tetragonal Au3V (1 0 1) (P4/nmm), film 9.1 angstroms in thickness by r2SCAN => electronic density of states near the Fermi level (within about 0.2 eV) 0.556 states/eV per atom
SrIrNiSb2 (P4/nmm), (100) surface, 13.6 Å film by HSE06 => electronic density of states near the Fermi level (within about 0.2 eV) 0.472 states/eV per atom
CaAuBi2 (P4/nmm), (100) surface, 11.7 Å film by r2SCAN-L => electronic density of states near the Fermi level (within about 0.2 eV) 0.468 states/eV per atom
Rh2Ti, slab model of the (010) surface, approximately 12 Å thick by r2SCAN => electronic density of states near the Fermi level (within about 0.2 eV) 0.788 states/eV per atom
tetragonal Ge2ScY2 (1 0 0) (P4/mbm), film 14.5 angstroms in thickness by HISS => electronic density of states near the Fermi level (within about 0.2 eV) 0.509 states/eV per atom
trigonal AuCo2CuSn4 (P-3m1) by r2SCAN+SOC => electronic density of states near the Fermi level (within about 0.2 eV) 0.570 states/eV per atom
tetragonal GaSc5Te4 (I4/m) by r2SCAN => electronic density of states near the Fermi level (within about 0.2 eV) 0.491 states/eV per atom
tetragonal InNiY2 (1 1 0) (P4/mmm), film 7.2 angstroms in thickness by LDA => electronic density of states near the Fermi level (within about 0.2 eV) 0.865 states/eV per atom
hexagonal InOSr3 (10-10) (P6_3/mmc), film 12.6 angstroms in thickness by WC => electronic density of states near the Fermi level (within about 0.2 eV) 0.770 states/eV per atom
cubic AlPdTiZn (1 1 0) (F-43m), film 6.5 angstroms in thickness by r2SCAN+SOC => electronic density of states near the Fermi level (within about 0.2 eV) 0.644 states/eV per atom
Ca2Zn3 (Immm), (100) surface, 8.8 Å film by BEEF-vdW => electronic density of states near the Fermi level (within about 0.2 eV) 0.683 states/eV per atom
tetragonal CoSn4 (1 0 0) (P4/nbm), film 6.2 angstroms in thickness by PBEsol => electronic density of states near the Fermi level (within about 0.2 eV) 0.516 states/eV per atom, spin polarization near the Fermi level -31.06 %, maximum local spin moment 0.517 μB